Task: estimate the r2SCAN+U+rVV10 result for trigonal CsGeVCl6 (P312).
Answer: average Bader charge of Cs 0.90 e, average Bader charge of Ge 1.21 e, average Bader charge of V 1.78 e and average Bader charge of Cl -0.65 e

Q: What does r²SCAN give for La3GaO (P4/mmm)?
A: The average Bader charge of La is 0.93 e, the average Bader charge of Ga is -1.34 e and the average Bader charge of O is -1.44 e.

Q: What does r2SCAN+rVV10 give for C40H16Br2N8O2 (C2)?
A: The average Bader charge of C is 0.24 e, the average Bader charge of H is 0.17 e, the average Bader charge of O is -1.22 e, the average Bader charge of N is -1.23 e and the average Bader charge of Br is -0.07 e.

Q: What does r²SCAN give for CsRb2YF6 (C2/m)?
A: The average Bader charge of Cs is 0.92 e, the average Bader charge of Rb is 0.91 e, the average Bader charge of Y is 2.36 e and the average Bader charge of F is -0.85 e.